Relaxed structures from a DFT study of the reaction SiHCl* → SiH* + Cl* (decomposition of an adsorbed fragment; the group's Cl moves to a surface Ge atom that is two bonds from its site) bridging the two atoms of one dimer (Ge and Ge) on otherwise clean Si(001)-2×1, with its top layer of Ge

They can include metastable forms, forms that only their symmetry keeps from distorting, and reference structures, such as a clean host or a free molecule. Many lattices were held, and may come from another functional. Learned potentials proposed many of the starting structures, and made any amorphous part.

A slab (1 Cl, 16 Ge, 33 H and 97 Si atoms), relaxed in r2SCAN+rVV10 with the first 64 atoms held:
147
Lattice="15.3748 0 0 0 15.3748 0 0 0 25" pbc="T T F"
H 1.922 0.789 6
H 5.766 0.789 6
H 9.609 0.789 6
H 13.453 0.789 6
H 1.922 3.055 6
H 5.766 3.055 6
H 9.609 3.055 6
H 13.453 3.055 6
H 1.922 4.633 6
H 5.766 4.633 6
H 9.609 4.633 6
H 13.453 4.633 6
H 1.922 6.899 6
H 5.766 6.899 6
H 9.609 6.899 6
H 13.453 6.899 6
H 1.922 8.476 6
H 5.766 8.476 6
H 9.609 8.476 6
H 13.453 8.476 6
H 1.922 10.742 6
H 5.766 10.742 6
H 9.609 10.742 6
H 13.453 10.742 6
H 1.922 12.32 6
H 5.766 12.32 6
H 9.609 12.32 6
H 13.453 12.32 6
H 1.922 14.586 6
H 5.766 14.586 6
H 9.609 14.586 6
H 13.453 14.586 6
Si 1.922 1.922 6.968
Si 5.766 1.922 6.968
Si 9.609 1.922 6.968
Si 13.453 1.922 6.968
Si 1.922 5.766 6.968
Si 5.766 5.766 6.968
Si 9.609 5.766 6.968
Si 13.453 5.766 6.968
Si 1.922 9.609 6.968
Si 5.766 9.609 6.968
Si 9.609 9.609 6.968
Si 13.453 9.609 6.968
Si 1.922 13.453 6.968
Si 5.766 13.453 6.968
Si 9.609 13.453 6.968
Si 13.453 13.453 6.968
Si 0 1.922 8.327
Si 3.844 1.922 8.327
Si 7.687 1.922 8.327
Si 11.531 1.922 8.327
Si 0 5.766 8.327
Si 3.844 5.766 8.327
Si 7.687 5.766 8.327
Si 11.531 5.766 8.327
Si 0 9.609 8.327
Si 3.844 9.609 8.327
Si 7.687 9.609 8.327
Si 11.531 9.609 8.327
Si 0 13.453 8.327
Si 3.844 13.453 8.327
Si 7.687 13.453 8.327
Si 11.531 13.453 8.327
Si 3.862 0 9.686
Si 7.642 0.001 9.687
Si 11.546 0.001 9.683
Si 15.327 0 9.681
Si 3.887 3.842 9.678
Si 7.668 3.841 9.674
Si 11.579 3.842 9.68
Si 15.357 3.845 9.682
Si 3.86 7.688 9.685
Si 7.65 7.688 9.688
Si 11.547 7.687 9.683
Si 15.321 7.687 9.686
Si 3.889 11.532 9.681
Si 7.668 11.535 9.672
Si 11.58 11.533 9.679
Si 15.356 11.53 9.684
Si 9.622 3.839 10.946
Si 9.622 11.541 10.94
Si 9.59 0.003 10.968
Si 1.94 3.843 10.96
Si 1.899 7.688 10.96
Si 9.597 7.691 10.975
Si 1.94 11.532 10.96
Si 1.901 15.373 10.96
Si 13.432 0 11.111
Si 5.784 3.833 11.104
Si 13.472 3.844 11.116
Si 5.752 7.689 11.116
Si 13.425 7.686 11.125
Si 5.787 11.54 11.107
Si 13.47 11.531 11.118
Si 5.749 15.372 11.123
Si 1.923 1.921 12.293
Si 9.615 1.929 12.298
Si 9.638 5.749 12.278
Si 1.916 5.766 12.294
Si 1.914 9.61 12.294
Si 9.639 9.635 12.276
Si 9.617 13.449 12.292
Si 1.923 13.452 12.296
Si 5.767 1.923 12.517
Si 13.458 1.919 12.506
Si 5.742 5.753 12.494
Si 13.437 5.757 12.52
Si 5.751 9.621 12.502
Si 13.43 9.614 12.521
Si 5.772 13.448 12.519
Si 13.454 13.457 12.507
Si 7.763 5.752 13.725
Si 7.775 9.603 13.74
Si 0.075 1.79 13.784
Si 7.765 1.78 13.794
Si 3.769 2.049 13.786
Si 11.467 2.046 13.786
Si 3.761 5.634 13.791
Si 11.426 5.633 13.783
Si 0.065 5.891 13.785
Si 0.061 9.481 13.782
Si 3.761 9.742 13.786
Si 11.42 9.743 13.791
Si 3.772 13.323 13.787
Si 11.464 13.326 13.786
Si 0.073 13.58 13.783
Si 7.775 13.569 13.792
Ge 10.595 -0.001 14.593
Ge 0.933 3.841 14.596
Ge 2.905 7.689 14.598
Ge 0.928 11.528 14.596
Ge 2.907 15.373 14.597
Ge 8.691 3.777 14.657
Ge 8.705 11.574 14.668
Ge 11.013 7.688 14.91
Ge 8.228 7.672 15.015
Ge 3.316 3.84 15.403
Ge 11.085 3.834 15.419
Ge 0.516 7.688 15.396
Ge 3.313 11.532 15.404
Ge 11.096 11.54 15.431
Ge 0.524 15.372 15.399
Ge 8.213 15.363 15.4
Si 9.711 7.564 16.831
H 9.651 6.263 17.539
Cl 9.613 9.108 18.174

A slab (1 Cl, 16 Ge, 33 H and 97 Si atoms), relaxed in r2SCAN+rVV10 with the first 64 atoms held:
147
Lattice="15.3748 0 0 0 15.3748 0 0 0 25" pbc="T T F"
H 1.922 0.789 6
H 5.766 0.789 6
H 9.609 0.789 6
H 13.453 0.789 6
H 1.922 3.055 6
H 5.766 3.055 6
H 9.609 3.055 6
H 13.453 3.055 6
H 1.922 4.633 6
H 5.766 4.633 6
H 9.609 4.633 6
H 13.453 4.633 6
H 1.922 6.899 6
H 5.766 6.899 6
H 9.609 6.899 6
H 13.453 6.899 6
H 1.922 8.476 6
H 5.766 8.476 6
H 9.609 8.476 6
H 13.453 8.476 6
H 1.922 10.742 6
H 5.766 10.742 6
H 9.609 10.742 6
H 13.453 10.742 6
H 1.922 12.32 6
H 5.766 12.32 6
H 9.609 12.32 6
H 13.453 12.32 6
H 1.922 14.586 6
H 5.766 14.586 6
H 9.609 14.586 6
H 13.453 14.586 6
Si 1.922 1.922 6.968
Si 5.766 1.922 6.968
Si 9.609 1.922 6.968
Si 13.453 1.922 6.968
Si 1.922 5.766 6.968
Si 5.766 5.766 6.968
Si 9.609 5.766 6.968
Si 13.453 5.766 6.968
Si 1.922 9.609 6.968
Si 5.766 9.609 6.968
Si 9.609 9.609 6.968
Si 13.453 9.609 6.968
Si 1.922 13.453 6.968
Si 5.766 13.453 6.968
Si 9.609 13.453 6.968
Si 13.453 13.453 6.968
Si 0 1.922 8.327
Si 3.844 1.922 8.327
Si 7.687 1.922 8.327
Si 11.531 1.922 8.327
Si 0 5.766 8.327
Si 3.844 5.766 8.327
Si 7.687 5.766 8.327
Si 11.531 5.766 8.327
Si 0 9.609 8.327
Si 3.844 9.609 8.327
Si 7.687 9.609 8.327
Si 11.531 9.609 8.327
Si 0 13.453 8.327
Si 3.844 13.453 8.327
Si 7.687 13.453 8.327
Si 11.531 13.453 8.327
Si 7.637 0 9.685
Si 11.541 0.005 9.682
Si 15.32 0.001 9.684
Si 3.865 3.832 9.659
Si 7.669 3.846 9.681
Si 15.348 3.841 9.674
Si 11.557 3.852 9.695
Si 3.864 7.691 9.679
Si 7.644 7.691 9.685
Si 11.557 7.687 9.674
Si 15.332 7.687 9.679
Si 0.006 11.537 9.672
Si 3.91 11.527 9.689
Si 7.686 11.524 9.694
Si 11.575 11.526 9.695
Si 3.855 15.373 9.683
Si 9.588 0.009 10.963
Si 1.926 3.836 10.951
Si 9.608 3.881 11.004
Si 1.907 7.69 10.956
Si 9.608 7.712 10.954
Si 1.959 11.536 10.96
Si 9.632 11.522 11.008
Si 1.896 15.368 10.96
Si 13.424 0.008 11.117
Si 5.754 3.788 11.058
Si 13.467 3.839 11.106
Si 5.747 7.674 11.115
Si 13.437 7.694 11.109
Si 5.808 11.517 11.133
Si 13.499 11.562 11.089
Si 5.738 15.35 11.116
Si 1.91 1.918 12.287
Si 9.594 1.938 12.308
Si 1.902 5.76 12.276
Si 9.563 5.846 12.34
Si 1.953 9.612 12.289
Si 1.929 13.451 12.306
Si 9.596 13.471 12.301
Si 5.707 5.689 12.41
Si 9.631 9.569 12.353
Si 5.749 1.901 12.498
Si 13.442 1.929 12.516
Si 13.458 5.758 12.489
Si 5.783 9.584 12.541
Si 13.517 9.645 12.458
Si 5.781 13.443 12.528
Si 13.448 13.466 12.511
Si 3.753 5.618 13.743
Si 7.627 5.849 13.731
Si 11.563 9.858 13.749
Si 0.066 1.791 13.784
Si 7.732 1.768 13.793
Si 3.757 2.041 13.773
Si 11.442 2.056 13.794
Si 11.466 5.621 13.776
Si 0.069 5.89 13.779
Si 0.106 9.488 13.772
Si 7.805 9.567 13.849
Si 3.786 9.74 13.8
Si 3.782 13.314 13.798
Si 11.45 13.344 13.784
Si 0.07 13.579 13.787
Si 7.787 13.563 13.777
Ge 10.566 0.007 14.6
Ge 0.936 3.839 14.589
Ge 8.566 3.827 14.585
Ge 2.933 7.676 14.583
Ge 11.005 7.768 14.6
Ge 0.952 11.537 14.599
Ge 2.907 15.363 14.594
Ge 8.467 11.604 14.967
Ge 6.804 7.518 15.314
Ge 3.322 3.842 15.382
Ge 10.953 3.856 15.394
Ge 0.533 7.687 15.389
Ge 3.334 11.529 15.424
Ge 11.002 11.579 15.417
Ge 0.523 15.372 15.396
Ge 8.187 15.355 15.405
Si 8.954 8.231 15.729
H 9.268 9.248 16.777
Cl 7.396 11.597 16.903

A slab (1 Cl, 16 Ge, 33 H and 97 Si atoms), relaxed in r2SCAN+rVV10 with the first 64 atoms held:
147
Lattice="15.3748 0 0 0 15.3748 0 0 0 25" pbc="T T F"
H 1.922 0.789 6
H 5.766 0.789 6
H 9.609 0.789 6
H 13.453 0.789 6
H 1.922 3.055 6
H 5.766 3.055 6
H 9.609 3.055 6
H 13.453 3.055 6
H 1.922 4.633 6
H 5.766 4.633 6
H 9.609 4.633 6
H 13.453 4.633 6
H 1.922 6.899 6
H 5.766 6.899 6
H 9.609 6.899 6
H 13.453 6.899 6
H 1.922 8.476 6
H 5.766 8.476 6
H 9.609 8.476 6
H 13.453 8.476 6
H 1.922 10.742 6
H 5.766 10.742 6
H 9.609 10.742 6
H 13.453 10.742 6
H 1.922 12.32 6
H 5.766 12.32 6
H 9.609 12.32 6
H 13.453 12.32 6
H 1.922 14.586 6
H 5.766 14.586 6
H 9.609 14.586 6
H 13.453 14.586 6
Si 1.922 1.922 6.968
Si 5.766 1.922 6.968
Si 9.609 1.922 6.968
Si 13.453 1.922 6.968
Si 1.922 5.766 6.968
Si 5.766 5.766 6.968
Si 9.609 5.766 6.968
Si 13.453 5.766 6.968
Si 1.922 9.609 6.968
Si 5.766 9.609 6.968
Si 9.609 9.609 6.968
Si 13.453 9.609 6.968
Si 1.922 13.453 6.968
Si 5.766 13.453 6.968
Si 9.609 13.453 6.968
Si 13.453 13.453 6.968
Si 0 1.922 8.327
Si 3.844 1.922 8.327
Si 7.687 1.922 8.327
Si 11.531 1.922 8.327
Si 0 5.766 8.327
Si 3.844 5.766 8.327
Si 7.687 5.766 8.327
Si 11.531 5.766 8.327
Si 0 9.609 8.327
Si 3.844 9.609 8.327
Si 7.687 9.609 8.327
Si 11.531 9.609 8.327
Si 0 13.453 8.327
Si 3.844 13.453 8.327
Si 7.687 13.453 8.327
Si 11.531 13.453 8.327
Si 3.856 0.001 9.684
Si 7.636 0 9.685
Si 11.539 0.001 9.684
Si 0.004 3.837 9.668
Si 3.908 3.847 9.687
Si 7.68 3.848 9.686
Si 11.577 3.846 9.69
Si 3.863 7.684 9.678
Si 7.646 7.687 9.685
Si 11.56 7.686 9.673
Si 15.332 7.689 9.679
Si 3.868 11.542 9.661
Si 7.677 11.527 9.689
Si 11.552 11.521 9.703
Si 15.35 11.533 9.677
Si 15.322 15.373 9.682
Si 1.896 -0.001 10.96
Si 1.955 3.84 10.956
Si 9.626 3.845 10.988
Si 1.908 7.69 10.954
Si 9.612 7.684 10.951
Si 1.93 11.539 10.952
Si 9.612 11.483 11.029
Si 9.584 15.35 10.966
Si 5.739 0.01 11.118
Si 13.5 3.814 11.087
Si 5.807 3.862 11.13
Si 5.747 7.715 11.11
Si 13.438 7.688 11.109
Si 13.467 11.534 11.108
Si 5.757 11.593 11.061
Si 13.426 15.358 11.114
Si 1.927 1.922 12.294
Si 9.607 1.908 12.302
Si 1.952 5.764 12.281
Si 9.644 5.798 12.312
Si 1.904 9.616 12.28
Si 9.574 13.438 12.316
Si 1.914 13.454 12.297
Si 9.555 9.513 12.38
Si 5.72 9.691 12.415
Si 5.766 1.931 12.515
Si 13.466 1.905 12.5
Si 13.528 5.733 12.452
Si 5.775 5.801 12.527
Si 13.449 9.618 12.5
Si 13.433 13.442 12.518
Si 5.77 13.472 12.517
Si 11.557 5.566 13.717
Si 7.633 9.569 13.746
Si 3.761 9.771 13.744
Si 7.75 1.738 13.801
Si 0.079 1.788 13.787
Si 11.469 1.997 13.77
Si 3.771 2.055 13.789
Si 3.782 5.651 13.79
Si 0.112 5.89 13.772
Si 7.802 5.856 13.824
Si 0.066 9.485 13.777
Si 11.471 9.787 13.812
Si 3.769 13.328 13.781
Si 11.433 13.289 13.794
Si 7.765 13.536 13.797
Si 0.061 13.575 13.783
Ge 2.906 0 14.594
Ge 0.953 3.837 14.593
Ge 8.665 3.761 14.594
Ge 10.997 7.644 14.623
Ge 2.938 7.718 14.582
Ge 0.939 11.532 14.592
Ge 10.571 15.338 14.598
Ge 8.371 11.519 14.94
Ge 11.05 3.804 15.357
Ge 3.335 3.852 15.402
Ge 0.537 7.691 15.39
Ge 6.774 7.954 15.357
Ge 3.326 11.533 15.399
Ge 10.905 11.529 15.421
Ge 8.194 15.332 15.416
Ge 0.523 15.369 15.395
Si 8.912 7.153 15.691
H 9.193 6.106 16.725
Cl 7.319 11.422 16.891

A slab (1 Cl, 16 Ge, 35 H and 97 Si atoms), relaxed in r2SCAN+rVV10 with the first 64 atoms held:
149
Lattice="15.3748 0 0 0 15.3748 0 0 0 25" pbc="T T F"
H 1.922 0.789 6
H 5.766 0.789 6
H 9.609 0.789 6
H 13.453 0.789 6
H 1.922 3.055 6
H 5.766 3.055 6
H 9.609 3.055 6
H 13.453 3.055 6
H 1.922 4.633 6
H 5.766 4.633 6
H 9.609 4.633 6
H 13.453 4.633 6
H 1.922 6.899 6
H 5.766 6.899 6
H 9.609 6.899 6
H 13.453 6.899 6
H 1.922 8.476 6
H 5.766 8.476 6
H 9.609 8.476 6
H 13.453 8.476 6
H 1.922 10.742 6
H 5.766 10.742 6
H 9.609 10.742 6
H 13.453 10.742 6
H 1.922 12.32 6
H 5.766 12.32 6
H 9.609 12.32 6
H 13.453 12.32 6
H 1.922 14.586 6
H 5.766 14.586 6
H 9.609 14.586 6
H 13.453 14.586 6
Si 1.922 1.922 6.968
Si 5.766 1.922 6.968
Si 9.609 1.922 6.968
Si 13.453 1.922 6.968
Si 1.922 5.766 6.968
Si 5.766 5.766 6.968
Si 9.609 5.766 6.968
Si 13.453 5.766 6.968
Si 1.922 9.609 6.968
Si 5.766 9.609 6.968
Si 9.609 9.609 6.968
Si 13.453 9.609 6.968
Si 1.922 13.453 6.968
Si 5.766 13.453 6.968
Si 9.609 13.453 6.968
Si 13.453 13.453 6.968
Si 0 1.922 8.327
Si 3.844 1.922 8.327
Si 7.687 1.922 8.327
Si 11.531 1.922 8.327
Si 0 5.766 8.327
Si 3.844 5.766 8.327
Si 7.687 5.766 8.327
Si 11.531 5.766 8.327
Si 0 9.609 8.327
Si 3.844 9.609 8.327
Si 7.687 9.609 8.327
Si 11.531 9.609 8.327
Si 0 13.453 8.327
Si 3.844 13.453 8.327
Si 7.687 13.453 8.327
Si 11.531 13.453 8.327
Si 3.864 0.001 9.684
Si 7.643 0.001 9.686
Si 11.547 0.003 9.678
Si 15.332 0.001 9.679
Si 3.889 3.843 9.68
Si 7.671 3.84 9.674
Si 11.578 3.842 9.681
Si 15.355 3.845 9.685
Si 3.861 7.687 9.687
Si 7.65 7.687 9.689
Si 11.547 7.685 9.683
Si 15.324 7.686 9.687
Si 3.891 11.532 9.682
Si 7.665 11.534 9.672
Si 11.576 11.532 9.678
Si 15.359 11.53 9.685
Si 9.623 3.847 10.949
Si 9.619 11.529 10.94
Si 1.905 0 10.96
Si 9.596 0.003 10.964
Si 1.941 3.847 10.96
Si 1.9 7.688 10.964
Si 9.601 7.684 10.975
Si 1.944 11.53 10.963
Si 5.748 0.002 11.122
Si 13.434 0.008 11.104
Si 5.788 3.839 11.106
Si 13.469 3.848 11.12
Si 5.752 7.688 11.119
Si 13.427 7.678 11.124
Si 5.787 11.54 11.113
Si 13.467 11.526 11.114
Si 1.926 1.924 12.291
Si 9.614 1.931 12.297
Si 1.92 5.766 12.3
Si 9.637 5.753 12.295
Si 1.925 9.61 12.303
Si 9.615 9.617 12.274
Si 9.583 13.448 12.271
Si 1.928 13.454 12.295
Si 5.77 1.929 12.515
Si 13.456 1.922 12.509
Si 5.758 5.756 12.502
Si 13.429 5.758 12.533
Si 5.761 9.616 12.506
Si 13.451 9.607 12.515
Si 5.774 13.458 12.52
Si 13.471 13.46 12.49
Si 7.788 9.604 13.735
Si 11.455 13.436 13.728
Si 0.078 1.795 13.782
Si 7.77 1.805 13.795
Si 3.772 2.055 13.786
Si 11.467 2.075 13.794
Si 3.771 5.639 13.789
Si 11.417 5.646 13.812
Si 7.772 5.787 13.759
Si 0.065 5.894 13.788
Si 0.071 9.478 13.791
Si 11.425 9.627 13.759
Si 3.775 9.745 13.796
Si 3.775 13.324 13.789
Si 0.079 13.581 13.784
Si 7.784 13.578 13.776
Ge 2.911 0.002 14.594
Ge 10.535 0.063 14.607
Ge 0.936 3.847 14.596
Ge 2.916 7.692 14.603
Ge 0.94 11.529 14.595
Ge 8.692 3.805 14.665
Ge 8.349 11.577 14.947
Ge 11.063 7.66 15.014
Ge 10.84 11.546 15.045
Ge 8.101 7.7 15.102
Ge 0.526 0.002 15.395
Ge 3.32 3.845 15.402
Ge 11.081 3.848 15.438
Ge 0.526 7.684 15.404
Ge 3.322 11.537 15.414
Ge 8.162 15.373 15.4
H 11.381 11.572 16.481
Si 9.655 7.718 16.861
Cl 7.518 11.516 16.977
H 9.63 8.974 17.646
H 9.621 6.5 17.704

A slab (1 Cl, 16 Ge, 33 H and 97 Si atoms), relaxed in r2SCAN+rVV10 with the first 64 atoms held:
147
Lattice="15.3748 0 0 0 15.3748 0 0 0 25" pbc="T T F"
H 1.922 0.789 6
H 5.766 0.789 6
H 9.609 0.789 6
H 13.453 0.789 6
H 1.922 3.055 6
H 5.766 3.055 6
H 9.609 3.055 6
H 13.453 3.055 6
H 1.922 4.633 6
H 5.766 4.633 6
H 9.609 4.633 6
H 13.453 4.633 6
H 1.922 6.899 6
H 5.766 6.899 6
H 9.609 6.899 6
H 13.453 6.899 6
H 1.922 8.476 6
H 5.766 8.476 6
H 9.609 8.476 6
H 13.453 8.476 6
H 1.922 10.742 6
H 5.766 10.742 6
H 9.609 10.742 6
H 13.453 10.742 6
H 1.922 12.32 6
H 5.766 12.32 6
H 9.609 12.32 6
H 13.453 12.32 6
H 1.922 14.586 6
H 5.766 14.586 6
H 9.609 14.586 6
H 13.453 14.586 6
Si 1.922 1.922 6.968
Si 5.766 1.922 6.968
Si 9.609 1.922 6.968
Si 13.453 1.922 6.968
Si 1.922 5.766 6.968
Si 5.766 5.766 6.968
Si 9.609 5.766 6.968
Si 13.453 5.766 6.968
Si 1.922 9.609 6.968
Si 5.766 9.609 6.968
Si 9.609 9.609 6.968
Si 13.453 9.609 6.968
Si 1.922 13.453 6.968
Si 5.766 13.453 6.968
Si 9.609 13.453 6.968
Si 13.453 13.453 6.968
Si 0 1.922 8.327
Si 3.844 1.922 8.327
Si 7.687 1.922 8.327
Si 11.531 1.922 8.327
Si 0 5.766 8.327
Si 3.844 5.766 8.327
Si 7.687 5.766 8.327
Si 11.531 5.766 8.327
Si 0 9.609 8.327
Si 3.844 9.609 8.327
Si 7.687 9.609 8.327
Si 11.531 9.609 8.327
Si 0 13.453 8.327
Si 3.844 13.453 8.327
Si 7.687 13.453 8.327
Si 11.531 13.453 8.327
Si 3.861 0.001 9.682
Si 7.641 0 9.685
Si 11.546 0.002 9.68
Si 15.329 0.001 9.68
Si 3.888 3.841 9.677
Si 7.673 3.844 9.682
Si 11.574 3.846 9.688
Si 15.358 3.842 9.679
Si 3.86 7.686 9.682
Si 7.653 7.688 9.69
Si 11.547 7.686 9.683
Si 15.327 7.686 9.682
Si 3.891 11.532 9.68
Si 7.669 11.532 9.679
Si 11.573 11.531 9.682
Si 15.361 11.532 9.681
Si 1.903 -0.001 10.959
Si 9.594 0.005 10.963
Si 1.941 3.842 10.956
Si 9.623 3.857 10.975
Si 1.902 7.688 10.96
Si 9.603 7.691 10.982
Si 1.944 11.531 10.96
Si 9.622 11.537 10.959
Si 5.743 0 11.117
Si 13.433 0.003 11.106
Si 5.783 3.832 11.103
Si 13.476 3.836 11.111
Si 5.749 7.685 11.111
Si 13.433 7.674 11.114
Si 5.784 11.539 11.112
Si 13.471 11.53 11.108
Si 1.923 1.922 12.292
Si 9.61 1.929 12.302
Si 1.919 5.764 12.29
Si 9.637 5.782 12.329
Si 1.925 9.61 12.295
Si 9.611 9.622 12.3
Si 1.925 13.453 12.295
Si 9.576 13.456 12.288
Si 5.768 1.923 12.514
Si 13.455 1.916 12.509
Si 13.45 5.747 12.509
Si 5.743 5.751 12.489
Si 5.747 9.609 12.496
Si 13.468 9.608 12.494
Si 5.767 13.46 12.516
Si 13.47 13.456 12.495
Si 7.756 9.599 13.739
Si 11.462 13.413 13.745
Si 0.076 1.79 13.783
Si 7.762 1.787 13.798
Si 3.769 2.05 13.785
Si 11.463 2.056 13.792
Si 3.762 5.634 13.784
Si 11.469 5.63 13.802
Si 7.734 5.775 13.763
Si 0.072 5.888 13.778
Si 0.076 9.479 13.783
Si 11.469 9.618 13.753
Si 3.768 9.743 13.793
Si 3.773 13.323 13.789
Si 0.078 13.58 13.785
Si 7.768 13.585 13.777
Ge 10.538 0.04 14.608
Ge 0.939 3.84 14.594
Ge 2.904 7.688 14.594
Ge 0.94 11.528 14.596
Ge 2.908 15.373 14.596
Ge 8.683 3.792 14.653
Ge 8.312 11.576 14.937
Ge 11.013 7.65 14.97
Ge 8.258 7.697 15.062
Ge 10.826 11.52 15.056
Ge 0.524 -0.001 15.399
Ge 3.322 3.842 15.401
Ge 11.069 3.838 15.427
Ge 0.519 7.681 15.393
Ge 3.324 11.535 15.414
Ge 8.161 15.365 15.413
Si 9.689 7.667 16.953
Cl 7.456 11.536 16.95
H 9.65 6.153 17.075

A slab (1 Cl, 16 Ge, 33 H and 97 Si atoms), relaxed in r2SCAN+rVV10 with the first 64 atoms held:
147
Lattice="15.3748 0 0 0 15.3748 0 0 0 25" pbc="T T F"
H 1.922 0.789 6
H 5.766 0.789 6
H 9.609 0.789 6
H 13.453 0.789 6
H 1.922 3.055 6
H 5.766 3.055 6
H 9.609 3.055 6
H 13.453 3.055 6
H 1.922 4.633 6
H 5.766 4.633 6
H 9.609 4.633 6
H 13.453 4.633 6
H 1.922 6.899 6
H 5.766 6.899 6
H 9.609 6.899 6
H 13.453 6.899 6
H 1.922 8.476 6
H 5.766 8.476 6
H 9.609 8.476 6
H 13.453 8.476 6
H 1.922 10.742 6
H 5.766 10.742 6
H 9.609 10.742 6
H 13.453 10.742 6
H 1.922 12.32 6
H 5.766 12.32 6
H 9.609 12.32 6
H 13.453 12.32 6
H 1.922 14.586 6
H 5.766 14.586 6
H 9.609 14.586 6
H 13.453 14.586 6
Si 1.922 1.922 6.968
Si 5.766 1.922 6.968
Si 9.609 1.922 6.968
Si 13.453 1.922 6.968
Si 1.922 5.766 6.968
Si 5.766 5.766 6.968
Si 9.609 5.766 6.968
Si 13.453 5.766 6.968
Si 1.922 9.609 6.968
Si 5.766 9.609 6.968
Si 9.609 9.609 6.968
Si 13.453 9.609 6.968
Si 1.922 13.453 6.968
Si 5.766 13.453 6.968
Si 9.609 13.453 6.968
Si 13.453 13.453 6.968
Si 0 1.922 8.327
Si 3.844 1.922 8.327
Si 7.687 1.922 8.327
Si 11.531 1.922 8.327
Si 0 5.766 8.327
Si 3.844 5.766 8.327
Si 7.687 5.766 8.327
Si 11.531 5.766 8.327
Si 0 9.609 8.327
Si 3.844 9.609 8.327
Si 7.687 9.609 8.327
Si 11.531 9.609 8.327
Si 0 13.453 8.327
Si 3.844 13.453 8.327
Si 7.687 13.453 8.327
Si 11.531 13.453 8.327
Si 3.86 0 9.686
Si 7.64 0 9.687
Si 15.324 -0.001 9.683
Si 3.888 3.838 9.674
Si 15.365 3.839 9.676
Si 7.681 3.851 9.697
Si 11.57 3.851 9.699
Si 3.857 7.688 9.677
Si 7.648 7.685 9.684
Si 11.553 7.686 9.677
Si 15.327 7.686 9.68
Si 3.886 11.534 9.674
Si 7.669 11.532 9.677
Si 11.579 11.531 9.681
Si 15.361 11.533 9.676
Si 11.545 15.371 9.682
Si 1.899 0.002 10.961
Si 9.592 0.015 10.964
Si 1.945 3.837 10.958
Si 9.628 3.857 11.015
Si 1.902 7.684 10.958
Si 9.603 7.677 10.962
Si 1.941 11.533 10.956
Si 9.624 11.549 10.956
Si 5.744 0.007 11.123
Si 5.777 3.817 11.101
Si 13.484 3.822 11.102
Si 5.745 7.68 11.102
Si 13.433 7.676 11.111
Si 5.779 11.548 11.099
Si 13.48 11.539 11.106
Si 13.429 15.372 11.114
Si 1.925 1.921 12.303
Si 9.59 1.917 12.315
Si 1.92 5.761 12.289
Si 1.92 9.609 12.287
Si 9.638 9.606 12.26
Si 1.921 13.452 12.292
Si 9.611 13.462 12.303
Si 9.622 5.82 12.369
Si 5.783 1.918 12.533
Si 13.442 1.911 12.512
Si 5.724 5.744 12.469
Si 13.466 5.737 12.484
Si 5.725 9.619 12.468
Si 13.469 9.615 12.481
Si 5.763 13.456 12.513
Si 13.452 13.452 12.512
Si 7.7 5.691 13.741
Si 7.741 9.634 13.693
Si 11.467 9.737 13.736
Si 0.066 1.788 13.783
Si 7.786 1.83 13.8
Si 3.777 2.055 13.793
Si 11.449 2.052 13.79
Si 3.761 5.62 13.787
Si 11.507 5.562 13.794
Si 0.073 5.878 13.77
Si 0.074 9.479 13.777
Si 3.76 9.742 13.785
Si 3.766 13.329 13.784
Si 11.458 13.343 13.795
Si 0.074 13.58 13.785
Si 7.753 13.624 13.798
Ge 2.906 0.006 14.596
Ge 10.571 0.011 14.602
Ge 0.939 3.832 14.594
Ge 2.909 7.68 14.583
Ge 0.936 11.529 14.592
Ge 8.682 11.612 14.602
Ge 11.083 7.67 14.8
Ge 8.212 7.678 14.93
Ge 8.464 3.794 14.993
Ge 8.191 0.03 15.415
Ge 3.322 3.838 15.42
Ge 10.999 3.813 15.432
Ge 0.521 7.677 15.383
Ge 3.32 11.535 15.403
Ge 11.055 11.511 15.377
Ge 0.522 15.373 15.4
Si 9.707 7.488 16.7
H 9.642 5.986 16.817
Cl 7.383 3.837 16.918
